Simulation summary

At the DFT-r2SCAN level, MgCu2Be3 (#160) shows a net magnetic moment μ of 0.00 μB/atom.
At the DFT-HSE06 level, Sr3Al2N4 (#52) shows a computed minimum direct energy gap of 3.12 eV, a ρ_calc of 4.41 g cm⁻³ and an energy relative to competing phases of -29 meV atom⁻¹. When Sr3Al2N4 (orthorhombic) is measured, the density is 4.38 g/cm³ (single crystal, calculated from lattice parameters).
According to r2SCAN0, LiCaCl3 (R3c) has a net magnetic moment μ of 0.00 μB/atom.
According to DFT-r2SCAN, SrCo3O6 (#162) (remark: the magnetic order is undecided) has a net magnetic moment μ of 0.00 μB/atom.